With LAK, we obtain for Pd3SeSTe4 (Cm) a density of states within about 0.4 eV of the Fermi level of 0.434 states/eV per atom.

With r2SCAN, we obtain for NiZr₆Si₅ (P1̄, #2) (widely separated impurity pair) (remark: doubtful) an interaction energy of the pair (negative for attraction) of 0.115 eV.

Calculations on the point defect Si_Al in AlPt₃ (I4/mcm, #140) (1-in-8 replacement) with LDA yield a density of states within about 0.4 eV of the Fermi level of 0.493 states/eV per atom.

With PBEsol, we obtain for Al₂In₂NP₃ (P3m1, #156) a volume of 20.3 Å³ per atom.

Calculations on Pt8CuAg3 (P-4m2) with HSEsol+SOC (remark: doubtful: it includes the strain energy of another functional's geometry) yield an energy of mixing from Pt2Ag and Pt2Cu in the Fd-3m structure of 1.797 meV/atom.

With r2SCAN+SOC, we obtain for Rh₂WMg(110) surface (P4/mmm, #123) (8.1 Å thick film) a density of states within about 0.2 eV of the Fermi level of 0.722 states/eV per atom.

With HSE06, we obtain for WSe₃O₁₂ (C2, #5) (remark: doubtful: it includes the strain energy of another functional's geometry) an energy of mixing from SeO3 and WO3 in the P6322 structure of -13.15 meV/atom.

Calculations on Sn₅S₆(010) surface (C2/m, #12) (11.2 Å thick film) with SOGGA (remark: doubtful: it includes the strain energy of another functional's geometry) yield a surface energy of 0.45 J/m².